{"compound": "intact Si-N bond near the interface of nitrided SiO2 on Si(001)", "system": "0.0 Å into the amorphous SiO2 from interface 2, total charge 0, reaction: Si-N + H2 → Si-H + H-N", "method": "DFT-HSE06", "remark": "one path at one site in one model; not checked against measurements", "ΔE_IS vs. neutral site + H2(g) [eV]": 0.60, "apparent activation energy relative to the separated neutral site and gas-phase H2 [eV]": 2.27, "energy of the final state with respect to the neutral site plus free H2 [eV]": 1.05}
{"compound": "a regular Al-O bond near the interface of Al2O3 on 4H-SiC(0001)", "system": "1.3 Å into the amorphous Al2O3 from interface 1, the Si face, (0001), of 4H-SiC against Al2O3, total charge 0, reaction: Al-O + H2 → Al-H + H-O", "method": "DFT-HSE06", "remark": "one path at one site in one model; the bonds that change differ from those named; not checked against measurements", "ΔE_IS vs. neutral site + H2(g) [eV]": 0.63, "apparent activation energy relative to the separated neutral site and gas-phase H2 [eV]": 1.87, "energy of the final state with respect to the neutral site plus free H2 [eV]": 1.45}
{"compound": "oxygen vacancy near the interface between amorphous Al2O3 and ZnO(11-20)", "system": "2.3 Å into the ZnO from interface 1, total charge 0, reaction: the O vacancy + H2 → 2 H on its cations", "method": "DFT-HSE06", "remark": "one path at one site in one model; not checked against measurements", "ΔE_IS vs. neutral site + H2(g) [eV]": 1.84, "energy of the final state with respect to the neutral site plus free H2 [eV]": 0.65}
{"compound": "near-interface Zr-O bond in monoclinic ZrO2(001) on a-SiO2", "system": "0.3 Å into the monoclinic ZrO2 from interface 1, total charge 0, reaction: Zr-O + H2 → Zr-H + H-O", "method": "HISS", "remark": "one path at one site in one model; not checked against measurements", "ΔE_IS vs. neutral site + H2(g) [eV]": 0.03, "apparent activation energy relative to the separated neutral site and gas-phase H2 [eV]": 1.76, "energy of the final state with respect to the neutral site plus free H2 [eV]": 1.11}
{"compound": "O vacancy near the Al2O3/As-terminated In0.5Ga0.5As(001) interface", "system": "1.8 Å into the amorphous Al2O3 from interface 1, the upper As-terminated (001) face of In0.5Ga0.5As against Al2O3, total charge 0, reaction: the O vacancy + H2 → 2 H on its cations", "method": "DFT-r2SCAN", "remark": "one path at one site in one model; not checked against measurements", "ΔE_IS vs. neutral site + H2(g) [eV]": 0.65, "apparent activation energy relative to the separated neutral site and gas-phase H2 [eV]": 0.77, "energy of the final state with respect to the neutral site plus free H2 [eV]": -1.11}
{"compound": "V_O defect in the interface region of a-HfO2 on a-SiO2, interface model 2", "system": "1.2 Å into the amorphous SiO2 from interface 1, total charge 0, reaction: Si-Si + H2 → Si-H + H-Si", "method": "HISS", "remark": "one path at one site in one model; an end point may not be fully relaxed; may include a change elsewhere in the stack; not checked against measurements", "ΔE_IS vs. neutral site + H2(g) [eV]": -0.02, "apparent activation energy relative to the separated neutral site and gas-phase H2 [eV]": 2.60}